Computed values

Crystal & Space group & Method & Shear modulus μ [GPa] & E-modulus [GPa] \\
\hline
Ca1 Cu3 O4 & Pm3̄n, #223 & r²SCAN & 71 & 186 \\
F3 Fe1 & P222₁, #17 & r2SCAN+U & 41 & 108 \\